Relaxed structures from a DFT study of these cases:
- an As dangling bond (backed by two Ga and one Al) with added NH2 near the interface of Al2O3 on As-terminated GaAs(001)
- an As dangling bond (backed by two Ga and one Al) near the interface of Al2O3 on As-terminated GaAs(001)

They can include metastable forms and reference structures, such as a clean host or a free molecule. Learned potentials proposed many of the starting structures, and made any amorphous part.

A periodic cell (Al56As56Ga48H5NO78, charge +2, net moment 2 μB), relaxed in r2SCAN:
244
Lattice="11.3358 0 0 0 11.3358 0 -0.0883 -0.3394 31.3893" pbc="T T T"
As 9.777 3.646 0.106
As 3.623 3.545 0.304
As 7.543 7.327 0.309
As 0.883 0.438 0.379
H 0.053 6.114 0.442
N 0.402 7.078 0.375
As 2.33 7.255 0.537
As 10.282 10.131 0.559
As 4.852 10.145 0.729
As 6.549 0.604 0.909
Ga 8.55 5.319 1.441
Ga 11.226 2.574 1.658
Ga 5.382 2.676 1.768
Ga 2.909 5.279 1.851
Ga 5.943 8.217 1.909
Ga 11.097 8.229 1.944
Ga 2.759 11.014 1.883
Ga 8.556 11.041 2.111
As 7.087 3.965 3.026
As 1.352 3.925 3.183
As 9.778 6.668 3.213
As 4.39 6.761 3.193
As 1.452 9.462 3.244
As 4.12 1.171 3.293
As 9.985 1.207 3.315
As 7.175 9.589 3.476
Ga 8.441 2.59 4.604
Ga 5.756 5.321 4.602
Ga 11.296 5.329 4.623
Ga 2.749 2.582 4.704
Ga 2.899 8.077 4.653
Ga 0.035 10.989 4.652
Ga 5.614 11.066 4.684
Ga 8.538 8.097 4.792
As 7.069 1.139 6.044
As 4.262 3.966 6.036
As 1.42 6.711 6.039
As 1.4 1.086 6.087
As 9.871 3.947 6.061
As 7.072 6.709 6.13
As 4.226 9.588 6.056
As 9.968 9.581 6.087
Ga 8.495 11.015 7.445
Ga 5.647 2.535 7.464
Ga 11.284 2.494 7.465
Ga 2.831 5.33 7.485
Ga 8.496 5.323 7.535
Ga 0.039 8.15 7.476
Ga 5.643 8.177 7.478
Ga 2.825 11.004 7.495
As 4.254 1.101 8.878
As 9.889 1.08 8.892
As 1.393 3.899 8.872
As 7.057 3.912 8.912
As 4.228 6.769 8.896
As 9.932 6.756 8.891
As 1.419 9.567 8.898
As 7.082 9.592 8.865
Ga 2.818 2.497 10.295
Ga 8.469 2.487 10.309
Ga -0.021 5.311 10.297
Ga 5.651 5.359 10.298
Ga 2.82 8.166 10.331
Ga 8.49 8.16 10.283
Ga 5.684 11.028 10.282
Ga 11.306 10.966 10.282
As 1.401 1.038 11.668
As 7.089 1.075 11.749
As 9.852 3.93 11.716
As 4.234 3.951 11.695
As 1.393 6.713 11.716
As 7.093 6.743 11.723
As 4.265 9.614 11.687
As 9.874 9.566 11.718
Ga 11.272 2.441 13.013
Ga 5.688 2.573 13.089
Ga 11.256 8.093 13.091
Ga 5.687 8.205 13.074
Ga 2.86 11.019 13.111
Ga 2.805 5.317 13.153
Ga 8.441 5.312 13.213
Ga 8.492 10.97 13.181
As 1.354 3.781 14.426
As 1.405 9.496 14.412
As 9.916 1.09 14.533
As 4.251 1.21 14.469
As 4.284 6.817 14.493
As 9.902 6.711 14.627
As 7.019 9.577 14.606
As 7.025 3.896 14.67
Ga 0.193 11.069 15.8
Ga 11.219 5.037 15.897
Ga 2.828 8.189 15.909
Ga 5.631 11.159 15.897
Ga 2.794 2.519 15.974
Ga 5.462 5.304 16.007
Ga 8.433 8.132 16.029
Ga 8.527 2.457 16.063
As 1.904 6.077 17
As 9.963 9.726 17.067
As 3.694 10.209 17.146
As 1.855 0.631 17.383
As 3.679 4.358 17.436
As 7.082 0.988 17.506
As 10.126 3.583 17.488
As 7.018 6.668 17.495
H 6.063 2.102 17.762
H 1.41 6.305 18.416
Al 8.687 5.199 18.56
Al 10.043 9.853 19.438
Al 4.24 10.261 19.496
O 9.72 6.117 19.649
Al 6.375 7.399 19.713
O 10.899 8.33 19.945
O 5.057 8.73 20.009
O 8.414 10.154 20.029
O 5.321 0.289 20.073
O 8.175 4.33 20.121
O 2.719 1.978 20.246
O 2.233 7.501 20.212
O 2.572 10.317 20.165
Al 7.266 0.111 20.291
Al 1.475 0.568 20.414
O 5.466 3.242 20.399
O 5.12 6.256 20.442
Al 1.196 9.073 20.386
O 0.063 10.656 20.389
O 8.239 1.595 20.551
Al 4.436 1.787 20.564
O 0.249 1.955 20.591
O 0.34 4.627 20.588
Al 1.534 5.912 20.736
Al 3.934 7.55 20.705
Al 7.232 3.066 20.797
O 2.829 4.682 20.78
O 7.727 7.76 20.777
Al 1.522 3.264 20.91
Al 9.873 4.753 20.886
Al 9.578 7.421 20.879
Al 4.579 4.692 21.112
Al 9.974 1.658 21.276
Al 7.844 9.194 21.904
O 9.68 3.27 22.049
O 9.702 6.058 22.122
O 9.591 8.903 22.118
O 7.213 10.886 22.099
O 1.057 9.055 22.161
O 1.764 0.602 22.274
O 4.389 1.688 22.332
O 3.748 7.703 22.441
Al 10.925 10.113 22.388
O 10.14 0.394 22.484
O 1.301 6.367 22.459
O 6.997 2.901 22.575
O 4.833 4.515 22.831
O 1.473 3.425 22.851
O 4.141 10.233 22.938
Al 3.397 0.379 23.013
Al 2.051 7.895 23.01
O 6.652 8.503 23.186
Al 4.906 8.791 23.288
Al 5.436 2.601 23.429
Al 8.555 3.054 23.401
Al 1.334 1.787 23.552
Al 1.301 5.045 23.631
Al 7.498 0.213 23.736
Al 9.496 5.936 23.836
O 8.624 1.537 24.214
O 11.181 10.307 24.191
O 5.998 0.925 24.345
O 8.474 4.507 24.352
O 8.744 7.385 24.443
Al 10.03 0.396 24.524
O 2.731 1.126 24.487
O 11.069 5.339 24.547
O 2.742 5.605 24.531
O 8.636 10.397 24.548
O -0.045 1.783 24.594
Al 4.587 5.045 24.56
O 2.032 8.445 24.677
Al 6.703 7.657 24.839
O 4.957 3.317 24.939
O 6.266 5.923 25.017
O 4.888 8.22 24.96
Al 9.102 8.875 25.338
Al 0.758 9.495 25.399
Al 7.483 4.883 25.826
Al 3.447 9.001 25.837
O 4.239 10.586 25.944
Al 5.601 0.359 25.983
Al 2.846 0.532 26.17
Al 10.776 5.07 26.326
Al 2.708 6.054 26.305
O 7.56 8.496 26.268
O 10.712 8.728 26.303
Al -0.033 1.965 26.372
O 1.907 10.321 26.383
O 10.289 0.498 26.5
O 4.099 5.03 26.457
O 8.999 5.601 26.599
Al 4.713 3.386 26.715
O 4.446 1.512 26.823
O 1.687 1.839 26.818
O 1.073 5.626 26.844
O 6.979 0.049 26.915
O 10.616 3.461 26.922
O 6.539 3.841 26.963
O 3.103 7.67 26.995
Al 7.697 8.368 27.995
Al 11.093 8.664 28.118
Al 10.309 0.301 28.274
O 3.754 3.139 28.422
Al 8.842 5.627 28.381
O 7.419 6.697 28.491
Al 6.925 0.125 28.63
Al 1.698 2.333 28.556
O 9.388 8.58 28.641
Al 4.436 1.384 28.728
O 11.166 1.771 28.733
Al 6.808 3.556 28.73
Al 1.025 5.665 28.676
O 0.184 10.322 28.666
O 10.54 5.497 28.755
O 0.978 7.552 28.751
Al 2.934 7.67 28.818
O 8.494 3.982 28.868
O 5.128 -0.252 28.985
O 6.229 1.916 28.981
O 2.833 5.84 29.046
O 8.779 -0.012 29.11
O 2.651 0.886 29.076
Al 10.519 3.537 29.083
O 1.052 3.887 29.097
O 7.073 9.502 29.218
O 4.818 7.749 29.297
O 2.934 9.424 29.335
O 5.649 4.841 29.404
Al 3.885 4.469 29.633
Al 1.747 10.733 29.551
Al 6.1 6.547 29.747
Al 4.751 9.524 29.719
Al 8.754 9.708 29.967
H 6.878 0.421 30.852
H -0.036 7.154 30.904

A periodic cell (Al56As56Ga48H5NO78), relaxed in r2SCAN:
244
Lattice="11.3358 0 0 0 11.3358 0 -0.0883 -0.3394 31.3893" pbc="T T T"
As 3.64 3.536 0.253
As 9.65 3.554 0.257
As 7.535 7.338 0.329
As 2.404 7.399 0.276
As 0.876 0.467 0.38
H 0.15 6.188 0.446
N 0.423 7.17 0.361
As 10.269 10.162 0.558
As 4.827 10.141 0.729
As 6.543 0.607 0.9
Ga 8.527 5.36 1.512
Ga 2.957 5.419 1.633
Ga 11.249 2.587 1.73
Ga 5.378 2.684 1.741
Ga 5.929 8.239 1.921
Ga 11.14 8.255 1.917
Ga 2.747 11.011 1.873
Ga 8.555 11.072 2.103
As 7.058 3.981 3.049
As 1.408 4.037 3.1
As 9.797 6.722 3.219
As 4.377 6.768 3.166
As 4.108 1.191 3.277
As 1.434 9.498 3.257
As 9.984 1.213 3.35
As 7.172 9.62 3.474
Ga 8.435 2.613 4.612
Ga 5.73 5.355 4.603
Ga 11.31 5.351 4.595
Ga 2.894 8.095 4.624
Ga 2.748 2.645 4.655
Ga 0.037 11.002 4.674
Ga 5.604 11.095 4.677
Ga 8.536 8.132 4.793
As 4.253 3.99 6.04
As 1.42 6.735 6.033
As 4.222 9.605 6.045
As 1.406 1.139 6.067
As 7.063 1.161 6.05
As 9.881 3.975 6.05
As 7.07 6.734 6.126
As 9.959 9.607 6.106
Ga 11.286 2.52 7.464
Ga 5.641 2.559 7.465
Ga 2.826 5.355 7.487
Ga 8.501 5.35 7.526
Ga 0.037 8.171 7.475
Ga 5.642 8.201 7.478
Ga 2.823 11.038 7.476
Ga 8.486 11.041 7.461
As 4.253 1.12 8.878
As 9.891 1.107 8.897
As 1.391 3.922 8.878
As 7.061 3.936 8.906
As 4.228 6.792 8.898
As 9.932 6.781 8.89
As 1.419 9.596 8.887
As 7.074 9.613 8.877
Ga 2.817 2.514 10.3
Ga 8.468 2.515 10.319
Ga -0.022 5.338 10.301
Ga 5.657 5.379 10.302
Ga 2.817 8.193 10.329
Ga 8.493 8.183 10.293
Ga 5.675 11.049 10.298
Ga 11.305 10.983 10.29
As 1.398 1.058 11.675
As 4.238 3.967 11.696
As 9.85 3.971 11.717
As 1.395 6.735 11.718
As 7.093 6.765 11.73
As 4.248 9.637 11.695
As 9.878 9.584 11.73
As 7.094 1.092 11.753
Ga 11.257 2.467 13.008
Ga 5.69 2.587 13.098
Ga 11.263 8.104 13.111
Ga 5.687 8.238 13.077
Ga 2.836 11.027 13.139
Ga 2.809 5.333 13.158
Ga 8.452 5.351 13.241
Ga 8.496 10.994 13.207
As 1.365 3.785 14.424
As 9.957 1.103 14.53
As 4.262 1.21 14.477
As 4.293 6.83 14.492
As 1.384 9.509 14.452
As 7.039 9.558 14.61
As 7.037 3.905 14.674
As 9.909 6.744 14.665
Ga 11.23 5.044 15.895
Ga 2.831 8.192 15.911
Ga 0.114 10.988 15.893
Ga 5.663 11.152 15.893
Ga 2.797 2.509 15.983
Ga 5.483 5.32 16.009
Ga 8.531 2.433 16.064
Ga 8.536 8.237 16.115
As 1.916 6.077 16.997
As 3.707 10.21 17.138
As 9.575 10.164 17.129
As 1.854 0.62 17.385
As 3.698 4.357 17.428
As 7.038 1.036 17.534
As 10.134 3.578 17.477
As 7.045 6.685 17.479
H 5.941 2.123 17.705
H 1.425 6.306 18.412
Al 8.688 5.186 18.544
Al 10.041 9.834 19.39
Al 4.246 10.243 19.485
O 9.738 6.09 19.628
Al 6.382 7.372 19.697
O 10.902 8.312 19.919
O 5.066 8.711 19.995
O 5.311 0.272 20.079
O 8.185 4.312 20.112
O 8.411 10.115 20.1
O 2.727 1.966 20.245
O 2.245 7.473 20.212
O 2.578 10.282 20.153
Al 7.266 0.102 20.282
Al 1.487 0.541 20.398
O 5.476 3.234 20.416
O 5.127 6.239 20.449
Al 1.196 9.046 20.367
O 0.07 10.627 20.393
O 8.247 1.578 20.562
Al 4.442 1.778 20.561
O 0.262 1.933 20.614
O 0.361 4.613 20.598
Al 3.945 7.54 20.705
Al 7.244 3.053 20.8
O 2.847 4.657 20.783
Al 1.56 5.891 20.761
Al 9.582 7.4 20.85
O 7.734 7.724 20.759
Al 1.539 3.247 20.918
Al 9.888 4.73 20.866
Al 4.591 4.681 21.134
Al 9.98 1.63 21.279
Al 7.864 9.2 21.847
O 9.689 3.249 22.043
O 9.712 6.039 22.092
O 9.599 8.856 22.111
O 1.066 9.018 22.145
O 7.193 10.881 22.1
O 1.806 0.572 22.26
O 4.4 1.685 22.332
O 3.77 7.697 22.441
Al 10.926 10.066 22.356
O 10.127 0.342 22.464
O 1.371 6.343 22.485
O 7.005 2.914 22.582
O 1.508 3.416 22.863
O 4.822 4.516 22.859
O 4.187 10.219 22.923
Al 3.435 0.358 23.02
Al 2.078 7.896 23.019
O 6.683 8.482 23.166
Al 4.942 8.773 23.282
Al 5.44 2.607 23.428
Al 8.57 3.043 23.404
Al 1.373 1.763 23.52
Al 7.481 0.189 23.735
Al 1.361 5.038 23.677
Al 9.517 5.931 23.801
O 8.624 1.51 24.189
O 11.158 10.238 24.166
O 5.983 0.897 24.347
O 8.518 4.498 24.358
O 8.763 7.363 24.439
Al 10.024 0.345 24.463
O 2.747 1.108 24.487
O -0.031 1.694 24.509
O 11.09 5.362 24.496
O 8.625 10.375 24.539
Al 4.589 5.04 24.614
O 2.745 5.565 24.658
O 2.069 8.483 24.671
Al 6.749 7.626 24.819
O 4.98 3.295 24.946
O 6.313 5.898 25.021
O 4.929 8.185 24.952
Al 9.122 8.861 25.328
Al 0.767 9.495 25.398
Al 7.529 4.867 25.84
Al 3.483 8.914 25.842
O 4.196 10.534 25.934
Al 5.563 0.304 25.971
Al 2.817 0.512 26.178
Al 10.776 5.024 26.239
Al -0.048 1.939 26.262
O 7.587 8.466 26.265
O 10.717 8.722 26.3
O 1.829 10.368 26.416
O 10.284 0.484 26.478
O 4.206 5.011 26.477
Al 2.746 5.959 26.548
O 9.037 5.591 26.638
Al 4.766 3.345 26.72
O 10.583 3.414 26.707
O 4.426 1.462 26.808
O 1.637 1.831 26.821
O 6.94 -0.012 26.901
O 1.004 5.587 26.868
O 6.6 3.801 26.965
O 3.094 7.669 27.043
Al 7.71 8.342 27.993
Al 11.089 8.673 28.108
Al 10.274 0.323 28.252
O 3.847 3.126 28.385
Al 8.858 5.58 28.416
O 7.44 6.675 28.512
Al 6.897 0.095 28.616
Al 1.548 2.283 28.564
O 9.39 8.58 28.643
Al 4.412 1.377 28.721
Al 6.811 3.526 28.742
Al 0.966 5.628 28.693
O 2.838 5.739 28.716
O 0.928 7.521 28.742
O 0.15 10.34 28.678
O 11.068 1.807 28.793
O 8.494 3.943 28.932
O 10.51 5.436 28.948
Al 2.871 7.619 28.927
O 5.097 -0.268 28.992
O 6.233 1.879 28.964
O 8.75 -0.012 29.088
O 2.604 0.901 29.064
O 1.028 3.855 29.184
O 7.07 9.486 29.205
O 4.804 7.725 29.329
O 2.903 9.427 29.323
Al 10.475 3.542 29.389
O 5.663 4.836 29.403
Al 1.725 10.732 29.546
Al 3.885 4.467 29.561
Al 4.704 9.506 29.716
Al 6.105 6.538 29.76
Al 8.751 9.716 29.952
H 6.877 0.434 30.846
H 11.239 7.183 30.9

A periodic cell (Al56As56Ga48H5NO78), relaxed in r2SCAN:
244
Lattice="11.3358 0 0 0 11.3358 0 -0.0883 -0.3394 31.3893" pbc="T T T"
As 9.72 3.578 0.043
As 3.607 3.584 0.309
As 7.545 7.343 0.299
As 0.88 0.409 0.374
As 1.869 7.253 0.497
As 10.355 10.012 0.571
As 4.859 10.179 0.744
As 6.581 0.624 0.912
Ga 8.622 5.346 1.408
Ga 11.22 2.571 1.619
Ga 5.4 2.73 1.755
Ga 2.822 5.38 1.775
Ga 5.936 8.236 1.899
Ga 2.78 11.078 1.897
Ga 0.192 8.188 1.996
Ga 8.614 10.987 2.077
As 7.108 4.033 3.006
As 9.915 6.736 3.121
As 1.36 3.933 3.152
As 4.33 6.816 3.151
As 4.161 1.225 3.295
As 9.972 1.226 3.289
As 1.506 9.646 3.401
As 7.188 9.599 3.461
Ga 8.449 2.632 4.579
Ga 11.313 5.345 4.588
Ga 5.732 5.386 4.558
Ga 2.76 2.623 4.69
Ga 8.61 8.114 4.721
Ga 2.927 8.151 4.691
Ga 0.025 11.1 4.716
Ga 5.646 11.1 4.677
As 7.092 1.179 6.04
As 4.275 4.012 6.023
As 1.433 6.74 6.027
As 1.424 1.163 6.127
As 9.889 3.979 6.05
As 7.106 6.751 6.078
As 4.276 9.635 6.086
As 9.975 9.616 6.085
Ga 5.66 2.575 7.454
Ga 11.301 2.556 7.491
Ga 2.849 5.373 7.482
Ga 8.502 5.358 7.51
Ga 0.053 8.182 7.466
Ga 5.698 8.21 7.478
Ga 2.844 11.044 7.508
Ga 8.508 11.049 7.452
As 4.274 1.144 8.885
As 9.907 1.117 8.899
As 7.073 3.947 8.906
As 1.413 3.953 8.891
As 4.26 6.806 8.89
As 9.939 6.792 8.879
As 1.431 9.597 8.896
As 7.105 9.63 8.886
Ga 2.833 2.532 10.309
Ga 8.481 2.525 10.32
Ga -0.012 5.361 10.304
Ga 5.671 5.389 10.305
Ga 2.839 8.198 10.33
Ga 8.515 8.194 10.299
Ga -0.016 10.993 10.295
Ga 5.693 11.064 10.301
As 1.412 1.071 11.678
As 4.253 3.981 11.706
As 9.863 3.982 11.719
As 1.411 6.749 11.724
As 7.108 6.776 11.732
As 4.263 9.649 11.696
As 9.893 9.596 11.739
As 7.108 1.105 11.762
Ga 11.267 2.476 13.015
Ga 5.701 2.598 13.109
Ga 11.277 8.116 13.118
Ga 5.7 8.248 13.079
Ga 2.847 11.038 13.142
Ga 2.819 5.343 13.167
Ga 8.463 5.36 13.245
Ga 8.508 11.004 13.217
As 1.372 3.795 14.434
As 9.966 1.113 14.542
As 4.27 1.219 14.484
As 4.306 6.84 14.498
As 1.395 9.522 14.457
As 7.048 9.567 14.617
As 7.048 3.917 14.684
As 9.918 6.755 14.669
Ga 11.234 5.056 15.902
Ga 2.84 8.201 15.913
Ga 0.122 10.995 15.904
Ga 5.667 11.157 15.9
Ga 2.804 2.518 15.993
Ga 5.496 5.334 16.022
Ga 8.54 2.447 16.078
Ga 8.544 8.245 16.125
As 1.923 6.089 16.999
As 3.712 10.214 17.147
As 9.589 10.162 17.146
As 1.86 0.626 17.395
As 3.704 4.371 17.436
As 7.041 1.04 17.538
As 10.139 3.598 17.492
As 7.055 6.696 17.502
H 5.943 2.126 17.707
H 1.439 6.331 18.412
Al 8.691 5.195 18.579
Al 10.023 9.812 19.41
Al 4.229 10.23 19.498
O 9.721 6.089 19.691
Al 6.38 7.366 19.724
O 10.885 8.3 19.957
O 5.047 8.699 20.017
O 5.3 0.257 20.083
O 8.168 4.306 20.131
O 8.388 10.095 20.107
O 2.219 7.46 20.237
O 2.557 10.279 20.164
Al 7.254 0.091 20.283
O 2.709 1.96 20.257
Al 1.462 0.541 20.397
O 5.455 3.214 20.399
O 5.114 6.224 20.448
Al 1.177 9.041 20.391
O 0.047 10.622 20.41
O 8.243 1.566 20.545
Al 4.424 1.76 20.562
O 0.241 1.931 20.591
O 0.334 4.6 20.614
Al 3.926 7.517 20.711
Al 7.224 3.032 20.784
O 2.82 4.654 20.799
Al 1.524 5.881 20.785
O 7.726 7.71 20.799
Al 1.513 3.237 20.932
Al 9.867 4.728 20.917
Al 9.577 7.391 20.921
Al 4.571 4.661 21.115
Al 9.969 1.625 21.269
Al 7.85 9.202 21.864
O 9.675 3.232 22.049
O 9.588 8.873 22.145
O 7.184 10.887 22.106
O 9.716 6.021 22.17
O 1.053 9.021 22.168
O 1.75 0.586 22.27
O 4.376 1.66 22.332
O 3.746 7.673 22.447
Al 10.921 10.091 22.376
O 10.124 0.37 22.485
O 1.295 6.334 22.505
O 6.981 2.854 22.561
O 4.821 4.479 22.833
O 1.454 3.412 22.883
O 4.12 10.206 22.931
Al 3.381 0.353 23.008
Al 2.051 7.871 23.022
O 6.653 8.496 23.166
Al 4.911 8.775 23.274
Al 5.419 2.581 23.423
Al 8.54 3.015 23.387
Al 1.321 1.764 23.56
Al 7.48 0.19 23.74
Al 1.272 5.027 23.704
Al 9.494 5.894 23.894
O 8.609 1.51 24.218
O 11.183 10.292 24.18
O 8.432 4.469 24.315
O 5.983 0.9 24.359
O 8.711 7.36 24.44
Al 10.018 0.368 24.513
O 2.72 1.093 24.485
O 8.625 10.376 24.543
O -0.061 1.755 24.595
Al 4.561 5.022 24.567
O 11.056 5.333 24.645
O 2.736 5.579 24.572
O 2.037 8.437 24.681
Al 6.713 7.628 24.814
O 4.93 3.287 24.934
O 4.901 8.208 24.945
O 6.233 5.897 24.988
Al 9.085 8.852 25.326
Al 0.753 9.479 25.393
Al 7.431 4.829 25.781
Al 3.461 8.96 25.829
O 4.224 10.558 25.95
Al 5.589 0.328 25.994
Al 2.83 0.503 26.17
O 7.547 8.485 26.262
O 10.694 8.711 26.279
Al -0.054 1.931 26.373
Al 2.713 6.007 26.374
O 1.882 10.309 26.392
O 10.267 0.458 26.482
O 4.12 5 26.475
Al 10.782 5.097 26.493
O 8.896 5.566 26.535
Al 4.695 3.349 26.712
O 4.432 1.482 26.828
O 1.676 1.824 26.798
O 6.964 0.023 26.932
O 10.56 3.415 26.921
O 6.516 3.789 26.949
O 1.123 5.568 26.928
O 3.151 7.644 26.994
Al 7.686 8.375 27.989
Al 11.088 8.651 28.093
Al 10.288 0.256 28.254
Al 8.761 5.603 28.3
O 3.742 3.119 28.425
Al 1.695 2.316 28.535
O 10.491 5.489 28.466
O 7.386 6.707 28.484
O 9.382 8.571 28.625
Al 6.918 0.09 28.651
Al 4.422 1.361 28.733
O 11.153 1.72 28.685
Al 6.781 3.532 28.721
O 1.007 7.591 28.664
O 0.168 10.305 28.657
O 8.462 3.97 28.847
Al 2.916 7.667 28.808
Al 10.493 3.479 28.947
Al 0.991 5.688 28.875
O 5.117 -0.272 28.995
O 6.213 1.894 28.989
O 8.777 -0.034 29.125
O 2.636 0.866 29.063
O 1.004 3.838 29.059
O 2.859 5.845 29.079
O 7.08 9.499 29.229
O 4.811 7.754 29.318
O 2.926 9.419 29.343
O 5.649 4.831 29.398
Al 1.727 10.715 29.545
Al 3.883 4.467 29.625
Al 4.723 9.516 29.74
Al 6.083 6.546 29.75
Al 8.774 9.677 29.984
H 6.861 0.442 30.842
N 0.491 5.956 30.768
H 10.989 6.535 30.776
H 0.192 5.089 31.226

A periodic cell (Al56As56Ga48H5NO78, charge +1, net moment 1 μB), relaxed in r2SCAN:
244
Lattice="11.3358 0 0 0 11.3358 0 -0.0883 -0.3394 31.3893" pbc="T T T"
As 10.295 4.192 0.146
As 3.614 3.558 0.3
As 7.527 7.351 0.312
As 0.873 0.456 0.369
H 0.12 6.234 0.377
N 0.494 7.215 0.372
As 2.413 7.307 0.549
As 10.262 10.157 0.565
As 4.839 10.154 0.73
As 6.527 0.614 0.909
Ga 8.556 5.357 1.453
Ga 11.261 2.612 1.647
Ga 5.367 2.693 1.771
Ga 2.898 5.295 1.849
Ga 5.935 8.235 1.923
Ga 11.121 8.268 1.949
Ga 2.754 11.045 1.887
Ga 8.539 11.062 2.114
As 7.089 3.982 3.013
As 1.375 3.935 3.211
As 9.795 6.704 3.213
As 4.388 6.773 3.202
As 4.123 1.189 3.306
As 9.976 1.253 3.284
As 1.458 9.5 3.258
As 7.174 9.606 3.485
Ga 8.444 2.62 4.61
Ga 5.767 5.346 4.609
Ga 11.304 5.351 4.627
Ga 0.037 11.035 4.646
Ga 2.766 2.605 4.733
Ga 2.904 8.102 4.664
Ga 5.619 11.086 4.698
Ga 8.554 8.122 4.799
As 1.425 6.734 6.045
As 1.403 1.11 6.099
As 7.078 1.163 6.05
As 4.282 3.989 6.05
As 9.877 3.971 6.067
As 7.085 6.733 6.135
As 4.233 9.607 6.068
As 9.973 9.621 6.086
Ga 11.287 2.515 7.483
Ga 5.659 2.555 7.483
Ga 8.502 5.345 7.548
Ga 2.839 5.352 7.497
Ga 0.041 8.18 7.479
Ga 5.651 8.195 7.495
Ga 2.825 11.021 7.51
Ga 8.498 11.04 7.465
As 4.259 1.119 8.886
As 9.894 1.102 8.909
As 1.4 3.919 8.882
As 7.067 3.931 8.925
As 4.235 6.787 8.908
As 9.938 6.785 8.892
As 1.42 9.584 8.908
As 7.086 9.612 8.88
Ga 2.822 2.51 10.312
Ga 8.474 2.51 10.337
Ga -0.017 5.338 10.305
Ga 5.66 5.374 10.318
Ga 2.821 8.182 10.347
Ga 8.498 8.181 10.305
Ga -0.028 10.979 10.306
Ga 5.681 11.045 10.306
As 1.403 1.055 11.683
As 4.24 3.962 11.707
As 9.857 3.97 11.723
As 1.398 6.727 11.729
As 7.097 6.761 11.738
As 4.253 9.633 11.7
As 9.879 9.581 11.741
As 7.096 1.087 11.763
Ga 11.261 2.464 13.018
Ga 5.691 2.582 13.11
Ga 11.264 8.098 13.118
Ga 5.687 8.233 13.085
Ga 2.839 11.022 13.148
Ga 2.81 5.325 13.171
Ga 8.455 5.346 13.25
Ga 8.496 10.991 13.219
As 1.366 3.779 14.436
As 9.957 1.101 14.537
As 4.262 1.205 14.486
As 4.292 6.824 14.5
As 1.384 9.504 14.456
As 7.039 9.553 14.615
As 7.039 3.901 14.683
As 9.912 6.74 14.671
Ga 11.229 5.039 15.902
Ga 2.827 8.184 15.917
Ga 0.113 10.982 15.897
Ga 5.66 11.141 15.899
Ga 2.799 2.503 15.995
Ga 5.486 5.318 16.017
Ga 8.535 2.433 16.075
Ga 8.537 8.233 16.119
As 1.916 6.067 17.008
As 3.701 10.201 17.139
As 9.575 10.158 17.132
As 1.849 0.612 17.391
As 3.703 4.352 17.436
As 7.037 1.025 17.537
As 10.132 3.582 17.489
As 7.045 6.691 17.484
H 5.938 2.11 17.714
H 1.417 6.286 18.425
Al 8.685 5.196 18.55
Al 10.033 9.82 19.391
Al 4.235 10.233 19.481
O 9.723 6.097 19.651
Al 6.386 7.372 19.704
O 10.897 8.307 19.94
O 5.06 8.709 20.008
O 5.302 0.258 20.073
O 8.172 4.313 20.113
O 8.401 10.102 20.101
O 2.717 1.967 20.24
O 2.235 7.481 20.213
O 2.569 10.29 20.159
Al 7.261 0.099 20.252
Al 1.47 0.547 20.373
O 5.464 3.216 20.384
O 5.121 6.231 20.431
Al 1.189 9.053 20.375
O 0.052 10.629 20.399
O 8.252 1.572 20.537
Al 4.432 1.763 20.544
O 0.249 1.936 20.577
O 0.34 4.607 20.581
Al 1.53 5.895 20.726
Al 3.938 7.526 20.694
Al 7.233 3.038 20.768
O 2.825 4.665 20.773
O 7.73 7.718 20.781
Al 1.521 3.246 20.894
Al 9.873 4.731 20.874
Al 9.58 7.4 20.882
Al 4.578 4.665 21.085
Al 9.976 1.632 21.254
Al 7.859 9.212 21.84
O 9.687 3.244 22.034
O 9.715 6.029 22.123
O 9.594 8.875 22.132
O 7.188 10.893 22.091
O 1.063 9.035 22.155
O 1.759 0.588 22.255
O 4.387 1.663 22.318
O 3.759 7.68 22.432
Al 10.926 10.093 22.355
O 10.136 0.378 22.479
O 6.995 2.872 22.549
O 1.298 6.349 22.454
O 1.466 3.413 22.845
O 4.832 4.481 22.808
Al 3.387 0.364 22.995
Al 2.059 7.877 22.994
O 4.105 10.205 22.982
O 6.662 8.504 23.165
Al 4.918 8.776 23.268
Al 5.433 2.588 23.404
Al 8.552 3.03 23.372
Al 1.329 1.771 23.527
Al 1.29 5.031 23.629
Al 7.488 0.2 23.72
Al 9.498 5.91 23.834
O 8.618 1.523 24.204
O 11.174 10.283 24.173
O 5.993 0.913 24.341
O 8.462 4.482 24.321
O 8.738 7.36 24.438
Al 10.024 0.376 24.483
O 2.725 1.117 24.472
Al 4.59 5.029 24.528
O 2.753 5.587 24.506
O 8.631 10.39 24.54
O -0.05 1.763 24.571
O 11.065 5.324 24.569
O 2.035 8.413 24.669
Al 6.72 7.644 24.807
O 4.976 3.308 24.924
O 4.9 8.208 24.946
O 6.259 5.91 24.982
Al 9.106 8.863 25.308
Al 0.76 9.472 25.373
Al 7.464 4.856 25.782
Al 3.458 8.988 25.812
Al 5.6 0.351 25.975
O 4.239 10.576 25.958
Al 2.842 0.516 26.151
Al -0.037 1.947 26.337
Al 2.726 6.055 26.27
O 7.568 8.486 26.253
O 10.715 8.708 26.288
O 4.107 5.022 26.44
Al 10.772 5.077 26.369
O 1.9 10.308 26.358
O 10.289 0.488 26.494
O 8.956 5.566 26.565
Al 4.715 3.379 26.697
O 4.445 1.508 26.813
O 1.677 1.819 26.806
O 1.107 5.613 26.817
O 6.975 0.046 26.913
O 10.611 3.437 26.918
O 6.54 3.832 26.956
O 3.118 7.664 26.983
Al 7.704 8.37 27.978
Al 11.097 8.657 28.098
Al 10.31 0.291 28.263
Al 8.82 5.609 28.339
O 3.768 3.138 28.415
Al 1.69 2.32 28.538
O 7.425 6.701 28.492
Al 6.925 0.117 28.626
O 10.546 5.502 28.584
Al 1.044 5.662 28.643
O 9.393 8.585 28.632
Al 4.438 1.383 28.715
O 11.161 1.758 28.747
Al 6.81 3.552 28.718
O 0.984 7.545 28.736
O 0.188 10.314 28.657
Al 2.944 7.667 28.803
O 8.505 3.966 28.881
O 5.128 -0.251 28.987
O 6.236 1.913 28.981
Al 10.516 3.522 28.999
O 1.051 3.884 29.041
O 8.781 -0.009 29.112
O 2.651 0.885 29.068
O 2.841 5.84 29.052
O 7.078 9.504 29.204
O 4.824 7.755 29.287
O 2.931 9.421 29.328
O 5.66 4.842 29.401
Al 1.745 10.733 29.544
Al 3.894 4.467 29.626
Al 6.103 6.553 29.744
Al 4.745 9.526 29.716
Al 8.755 9.703 29.961
H 6.866 0.417 30.852
H 0.098 7.336 30.907
